Computed values

Q: What does r2SCAN+rVV10 give for HfCl$_{4}$ on β-Si$_{3}$N$_{4}$(0001) with surface coverages of 6.0 OH/nm² and 6.0 NH/nm² (adsorbed as the whole molecule, 0.67 per square nanometre) (remark: not checked against measurements; the surface is metastable, as it has a lower form; a bond of the surface opens)?
A: The electronic adsorption energy ΔE$_{ads}$, exothermic negative is -1.46 eV.

Task: estimate the rev-vdW-DF2 result for CO adsorbed on Rh(111) with a precoverage of 9.9 AlCl nm⁻² (surface cell area 1.01 nm²) (remark: this method missed its lab check on clean surfaces; the layer rearranges into a higher form than its reference, and a lower one may exist; an adsorbed state may be short-lived).
Answer: adsorbate binding energy (negative = attractive) -0.47 eV and adsorption energy difference from the bare surface (positive if weaker) 1.63 eV

Task: estimate the rev-vdW-DF2 result for NHNH adsorbed on the Mo(111) surface (remark: this method missed its lab check).
Answer: adsorbate binding energy (negative = attractive) -3.03 eV and formation energy w.r.t. NH$_{3}$(g) + H$_{2}$(g) 0.22 eV

Task: estimate the rev-vdW-DF2//r2SCAN+rVV10 result for pyrrole adsorbed on amorphous SiO2 with 4.1 OH per nm² (adsorbed as the whole molecule, 0.69 per square nanometre) (remark: the same calculation in r2SCAN+rVV10 missed its lab check; one small patch, and a learned potential made the glass; the surface is metastable, as it has a lower form).
Answer: electronic adsorption energy ΔE$_{ads}$, exothermic negative -0.73 eV

Task: estimate the r2SCAN+rVV10 result for Zr(NMe2)4 adsorbed on Si(100)-(2×1), with one OH and one H on each dimer, and every OH on the same side of the row (coverage 0.85 per nm², intact) (remark: not checked against measurements; at best metastable, as a reacted form is lower in r2SCAN+rVV10).
Answer: electronic adsorption energy ΔE$_{ads}$, exothermic negative -1.28 eV

Q: What does vdW-DF2 give for Ta(NMe2)5 adsorbed on Ru(0001), with a quarter layer of O in hcp hollows (2×2) (adsorbed as the whole molecule, 0.99 per square nanometre) (remark: not checked against measurements)?
A: The electronic adsorption energy ΔE$_{ads}$, exothermic negative is -1.32 eV.

Q: What does HSE06-D3//r2SCAN+rVV10 give for F2 adsorbed on bare amorphous InGaZnO4 (coverage 0.86 per nm², intact) (remark: not checked against measurements; one small patch, and a learned potential made the glass; at best metastable, as a reacted form is lower in r2SCAN+rVV10)?
A: The electronic adsorption energy ΔE$_{ads}$, exothermic negative is -0.05 eV.

Task: estimate the RPBE-D3//r2SCAN+rVV10 result for a freestanding WSe$_{2}$ monolayer with adsorbed H$_{2}$O (adsorbed as the whole molecule, 0.66 per square nanometre) (remark: not checked against measurements).
Answer: electronic adsorption energy ΔE$_{ads}$, exothermic negative -0.15 eV

Q: What does r2SCAN+rVV10 give for C$_{2}$H$_{4}$ adsorbed on the amorphous HfO$_{2}$ surface carrying 6.7 OH per square nanometre (adsorbed as the whole molecule, 0.84 per square nanometre) (remark: not checked against measurements; one small patch, and a learned potential made the glass)?
A: The electronic adsorption energy ΔE$_{ads}$, exothermic negative is -0.50 eV.

Q: What does ωB97M-V//r2SCAN+rVV10 give for EtSH adsorbed on hydroxylated wurtzite ZnO(10-10), with 3.0 terminal OH, 3.0 bridging OH and 3.0 H2O per nm² (adsorbed as the whole molecule, 0.75 per square nanometre) (remark: not checked against measurements; at best metastable, as a reacted form is lower in r2SCAN+rVV10)?
A: The electronic adsorption energy ΔE$_{ads}$, exothermic negative is -0.50 eV.

Task: estimate the vdW-DF2 result for EtCOOH adsorbed on Ir(111), with a quarter layer of O in fcc hollows (2×2) (adsorbed as the whole molecule, 0.98 per square nanometre) (remark: not checked against measurements; at best metastable, as a reacted form is lower in r2SCAN+rVV10).
Answer: electronic adsorption energy ΔE$_{ads}$, exothermic negative -0.82 eV

Q: What does RPA@PBEsol//r2SCAN+rVV10 give for SiCl4 adsorbed on hydroxylated rutile SnO2(110), with 4.7 terminal OH and 4.7 bridging OH per nm² (coverage 0.78 per nm², intact) (remark: not checked against measurements; depends on the slab's thickness)?
A: The electronic adsorption energy ΔE$_{ads}$, exothermic negative is -0.32 eV.